First-principles data

rev-vdW-DF2 predicts that the reaction Ru(CH2CHCHCH2)(CO)3(g) + 3 CH3OH(g) → Ru(s) + CH2CHCHCH2(g) + 6 HCHO(g) (remark: this method missed its lab check, putting depositions too far uphill) has an electronic energy of reaction of 5.02 eV, a Gibbs reaction energy at 200 °C, all gases at 1 bar each of 2.40 eV, a Gibbs reaction energy at 300 °C, all gases at 1 bar each of 1.96 eV and a Gibbs reaction energy at 400 °C, all gases at 1 bar each of 1.52 eV. optB88-vdW//rev-vdW-DF2 gives the reaction 3 [AlH(CH3)2]2(g) + 1/2 [ScI3]2(g) → Al3Sc(s) + 3 AlI(g) + 3 H2(g) + 12 CH3(g) (remark: this method missed its lab check, putting depositions too far uphill) an electronic energy of reaction of 28.17 eV, a Gibbs reaction energy at 200 °C, all gases at 1 bar each of 17.37 eV, a Gibbs reaction energy at 300 °C, all gases at 1 bar each of 15.41 eV and a Gibbs reaction energy at 400 °C, all gases at 1 bar each of 13.47 eV. rev-vdW-DF2 gives the reaction Mo(N(CH3)2)4(g) + 4 (CH3)2NNH2(g) → Mo(s) + 4 CH3NCH2(g) + 8 HCN(g) + 14 H2(g) (remark: this method missed its lab check, putting depositions too far uphill) an electronic energy of reaction of 15.34 eV, a Gibbs reaction energy at 200 °C, all gases at 1 bar each of -2.42 eV, a Gibbs reaction energy at 300 °C, all gases at 1 bar each of -5.35 eV and a Gibbs reaction energy at 400 °C, all gases at 1 bar each of -8.31 eV. rev-vdW-DF2 gives the reaction 2 Ni(acac)2(g) + 7 Al(CH3)3(g) + 4 H2(g) → Ni2Al3(s) + 4 AlH2(acac)(g) + 21 CH3(g) (acac: acetylacetonate) (remark: this method missed its lab check, putting depositions too far uphill) an electronic energy of reaction of 29.10 eV, a Gibbs reaction energy at 200 °C, all gases at 1 bar each of 19.29 eV, a Gibbs reaction energy at 300 °C, all gases at 1 bar each of 17.62 eV and a Gibbs reaction energy at 400 °C, all gases at 1 bar each of 15.98 eV. r2SCAN+rVV10//rev-vdW-DF2 predicts that the reaction 34 TiAl(s) + Ti(C6H6)2(g) → 17 TiAl2(s) + 6 TiH2(s) + 12 TiC(s) (remark: this method missed its lab check, putting depositions too far uphill) has an electronic energy of reaction of -28.77 eV, a Gibbs reaction energy at 200 °C, all gases at 1 bar each of -27.59 eV, a Gibbs reaction energy at 300 °C, all gases at 1 bar each of -27.11 eV and a Gibbs reaction energy at 400 °C, all gases at 1 bar each of -26.65 eV. r2SCAN+rVV10//rev-vdW-DF2 predicts that the reaction TaCp(CO)4(g) + 2 SiH3N(CH3)2(g) → TaSi2(s) + 2 CH3NCH2(g) + 5/3 CH3CCH(g) + 4 CO(g) + 19/6 H2(g) (remark: this method missed its lab check, putting depositions too far uphill) has an electronic energy of reaction of 7.78 eV, a Gibbs reaction energy at 200 °C, all gases at 1 bar each of 1.88 eV, a Gibbs reaction energy at 300 °C, all gases at 1 bar each of 0.79 eV and a Gibbs reaction energy at 400 °C, all gases at 1 bar each of -0.31 eV. rev-vdW-DF2 gives the reaction 2 Ru(EtCp)2(g) + 3 SiH2Cl2(g) → Ru2Si3(s) + 4 cyclo[C(CHCH3)CHCHCHCH](g) + 2 H2(g) + 6 HCl(g) (remark: this method missed its lab check, putting depositions too far uphill) an electronic energy of reaction of 6.04 eV, a Gibbs reaction energy at 200 °C, all gases at 1 bar each of 0.45 eV, a Gibbs reaction energy at 300 °C, all gases at 1 bar each of -0.57 eV and a Gibbs reaction energy at 400 °C, all gases at 1 bar each of -1.59 eV. RPBE//rev-vdW-DF2 gives the reaction RuH2(PF3)4(g) + Al(CH3)3(g) → RuAl(s) + 4 PF3(g) + 1/2 C2H6(g) + 2 CH4(g) (remark: this method missed its lab check, putting depositions too far uphill) an electronic energy of reaction of -1.30 eV, a Gibbs reaction energy at 200 °C, all gases at 1 bar each of -4.23 eV, a Gibbs reaction energy at 300 °C, all gases at 1 bar each of -4.82 eV and a Gibbs reaction energy at 400 °C, all gases at 1 bar each of -5.39 eV. r2SCAN+rVV10//rev-vdW-DF2 gives the reaction Ni(iPr-dad)2(g) + Al(C2H5)3(g) → NiAl(s) + 4 CH3CCH(g) + 3 C2H4(g) + 4 HCN(g) + 15/2 H2(g) (iPr-dad: 1,4-diisopropyl-1,4-diazabutadiene) (remark: this method missed its lab check, putting depositions too far uphill) an electronic energy of reaction of 19.33 eV, a Gibbs reaction energy at 200 °C, all gases at 1 bar each of 5.13 eV, a Gibbs reaction energy at 300 °C, all gases at 1 bar each of 2.67 eV and a Gibbs reaction energy at 400 °C, all gases at 1 bar each of 0.21 eV. RPBE//rev-vdW-DF2 predicts that the reaction TiBr4(g) + 1/2 Si2Cl6(g) + 7/2 H2(g) → TiSi(s) + 4 HBr(g) + 3 HCl(g) (remark: this method missed its lab check, putting depositions too far uphill) has an electronic energy of reaction of 5.28 eV, a Gibbs reaction energy at 200 °C, all gases at 1 bar each of 3.81 eV, a Gibbs reaction energy at 300 °C, all gases at 1 bar each of 3.52 eV and a Gibbs reaction energy at 400 °C, all gases at 1 bar each of 3.24 eV. RPBE//rev-vdW-DF2 predicts that the reaction 5 Ni(tmeda)Cl2(g) + 3 AlI3(g) → Ni5Al3(s) + 4 tmeda(g) + 2 C2H2(g) + 2 HCN(g) + 9/2 I2(g) + 10 HCl(g) (tmeda: tetramethylethylenediamine) (remark: this method missed its lab check, putting depositions too far uphill) has an electronic energy of reaction of 13.92 eV, a Gibbs reaction energy at 200 °C, all gases at 1 bar each of 1.43 eV, a Gibbs reaction energy at 300 °C, all gases at 1 bar each of -0.78 eV and a Gibbs reaction energy at 400 °C, all gases at 1 bar each of -2.99 eV. rev-vdW-DF2 predicts that the reaction Ti(N(CH3)2)4(g) + 3 SiH3Cl(g) → TiSi2(s) + SiHCl3(g) + 4 CH3NCH2(g) + 6 H2(g) (remark: this method missed its lab check, putting depositions too far uphill) has an electronic energy of reaction of 4.39 eV, a Gibbs reaction energy at 200 °C, all gases at 1 bar each of -0.59 eV, a Gibbs reaction energy at 300 °C, all gases at 1 bar each of -1.46 eV and a Gibbs reaction energy at 400 °C, all gases at 1 bar each of -2.34 eV. r2SCAN+rVV10//rev-vdW-DF2 predicts that the reaction Co(CO)3(NO)(g) + 2 SiH3CH3(g) → CoSi2(s) + 3 CO(g) + 2 H2(g) + NO(g) + 2 CH4(g) (remark: this method missed its lab check, putting depositions too far uphill) has an electronic energy of reaction of 1.47 eV, a Gibbs reaction energy at 200 °C, all gases at 1 bar each of -1.55 eV, a Gibbs reaction energy at 300 °C, all gases at 1 bar each of -2.14 eV and a Gibbs reaction energy at 400 °C, all gases at 1 bar each of -2.73 eV. r2SCAN+rVV10//rev-vdW-DF2 predicts that the overall reaction NbBr5(g) + (13/2) SiH2I2(g) = NbSi2(s) + (5/4) SiBr4(g) + (13/4) SiI4(g) + (13/2) H2(g) (remark: this method missed its lab check, putting depositions too far uphill) has an electronic energy of reaction of -1.89 eV, a Gibbs reaction energy at 200 °C, all gases at 1 bar each of -3.14 eV, a Gibbs reaction energy at 300 °C, all gases at 1 bar each of -3.35 eV and a Gibbs reaction energy at 400 °C, all gases at 1 bar each of -3.58 eV. optB88-vdW//rev-vdW-DF2 gives the reaction 31 Ni(tmeda)Cl2(g) + 12 SiCl4(g) + 55 H2(g) → Ni31Si12(s) + 31 tmeda(g) + 110 HCl(g) (tmeda: tetramethylethylenediamine) (remark: this method missed its lab check, putting depositions too far uphill) an electronic energy of reaction of 44.60 eV, a Gibbs reaction energy at 200 °C, all gases at 1 bar each of 3.97 eV, a Gibbs reaction energy at 300 °C, all gases at 1 bar each of -3.87 eV and a Gibbs reaction energy at 400 °C, all gases at 1 bar each of -11.64 eV. optB88-vdW//rev-vdW-DF2 predicts that the reaction Ru(tmm)(CO)3(g) + 6 AlH3(N(CH3)3)(g) → RuAl6(s) + CH3C(CH2)CH3(g) + 6 N(CH3)3(g) + 3 CO(g) + 8 H2(g) (tmm: trimethylenemethane) (remark: this method missed its lab check, putting depositions too far uphill) has an electronic energy of reaction of 0.24 eV, a Gibbs reaction energy at 200 °C, all gases at 1 bar each of -6.71 eV, a Gibbs reaction energy at 300 °C, all gases at 1 bar each of -8.09 eV and a Gibbs reaction energy at 400 °C, all gases at 1 bar each of -9.47 eV. rev-vdW-DF2 predicts that the reaction 2 MoSi2(s) + MoH2Cp2(g) → 3 MoC(s) + 4 SiC(s) + 3 CH4(g) (remark: this method missed its lab check, putting depositions too far uphill) has an electronic energy of reaction of -5.44 eV, a Gibbs reaction energy at 200 °C, all gases at 1 bar each of -6.57 eV, a Gibbs reaction energy at 300 °C, all gases at 1 bar each of -6.76 eV and a Gibbs reaction energy at 400 °C, all gases at 1 bar each of -6.95 eV. r2SCAN+rVV10//rev-vdW-DF2 predicts that the reaction Ni(CH2CHCH2)Cp(g) + 2 SiH3Cl(g) → NiSi2(s) + 4 C2H2(g) + 3 H2(g) + 2 HCl(g) (remark: this method missed its lab check, putting depositions too far uphill) has an electronic energy of reaction of 8.88 eV, a Gibbs reaction energy at 200 °C, all gases at 1 bar each of 4.32 eV, a Gibbs reaction energy at 300 °C, all gases at 1 bar each of 3.50 eV and a Gibbs reaction energy at 400 °C, all gases at 1 bar each of 2.66 eV. RPBE//rev-vdW-DF2 gives the reaction W((CH3)3CN)2(N(CH3)2)2(g) + 2/3 Si3H8(g) → WSi2(s) + 2 CH3C(CH2)CH3(g) + 2 CH3NCH2(g) + 5/3 H2(g) + 2 NH3(g) (remark: this method missed its lab check, putting depositions too far uphill) an electronic energy of reaction of 0.32 eV, a Gibbs reaction energy at 200 °C, all gases at 1 bar each of -3.94 eV, a Gibbs reaction energy at 300 °C, all gases at 1 bar each of -4.77 eV and a Gibbs reaction energy at 400 °C, all gases at 1 bar each of -5.60 eV. optB88-vdW//rev-vdW-DF2 predicts that the reaction Co(iPr-dad)2(g) + 3/2 Al(CH3)2Cl(g) → CoAl(s) + 1/2 AlCl3(g) + 23/6 CH3CHCH2(g) + 4 HCN(g) + 7/2 CH4(g) (iPr-dad: 1,4-diisopropyl-1,4-diazabutadiene) (remark: this method missed its lab check, putting depositions too far uphill) has an electronic energy of reaction of 4.74 eV, a Gibbs reaction energy at 200 °C, all gases at 1 bar each of -2.87 eV, a Gibbs reaction energy at 300 °C, all gases at 1 bar each of -4.30 eV and a Gibbs reaction energy at 400 °C, all gases at 1 bar each of -5.72 eV. r2SCAN+rVV10//rev-vdW-DF2 gives the reaction Mo((CH3)3CN)2(N(CH3)2)2(g) + 2 SiHCl3(g) + 3 H2(g) → MoSi2(s) + 2 CH3C(CH2)CH3(g) + 2 CH3NCH2(g) + 6 HCl(g) + 2 NH3(g) (remark: this method missed its lab check, putting depositions too far uphill) an electronic energy of reaction of 5.62 eV, a Gibbs reaction energy at 200 °C, all gases at 1 bar each of 1.04 eV, a Gibbs reaction energy at 300 °C, all gases at 1 bar each of 0.12 eV and a Gibbs reaction energy at 400 °C, all gases at 1 bar each of -0.79 eV. RPBE//rev-vdW-DF2 predicts that the reaction 2/11 Ir(s) + Zn(C2H5)2(g) → 1/11 Ir2Zn11(s) + 3/2 C(s) + 5/2 CH4(g) (remark: this method missed its lab check, putting depositions too far uphill) has an electronic energy of reaction of -2.07 eV, a Gibbs reaction energy at 200 °C, all gases at 1 bar each of -2.83 eV, a Gibbs reaction energy at 300 °C, all gases at 1 bar each of -2.97 eV and a Gibbs reaction energy at 400 °C, all gases at 1 bar each of -3.11 eV. rev-vdW-DF2 gives the reaction PtCl2(CO)2(g) + 2/3 Si3H8(g) → PtSi(s) + SiCl2(g) + 2 CO(g) + 8/3 H2(g) (remark: this method missed its lab check, putting depositions too far uphill) an electronic energy of reaction of -0.68 eV, a Gibbs reaction energy at 200 °C, all gases at 1 bar each of -3.25 eV, a Gibbs reaction energy at 300 °C, all gases at 1 bar each of -3.74 eV and a Gibbs reaction energy at 400 °C, all gases at 1 bar each of -4.22 eV. r2SCAN+rVV10//rev-vdW-DF2 predicts that the reaction RhCl(PF3)2(g) + 1/3 Al(CH3)3(g) → Rh(s) + 1/3 AlCl3(g) + 2 PF3(g) + 1/2 C2H6(g) (remark: this method missed its lab check, putting depositions too far uphill) has an electronic energy of reaction of -1.01 eV, a Gibbs reaction energy at 200 °C, all gases at 1 bar each of -1.99 eV, a Gibbs reaction energy at 300 °C, all gases at 1 bar each of -2.18 eV and a Gibbs reaction energy at 400 °C, all gases at 1 bar each of -2.36 eV.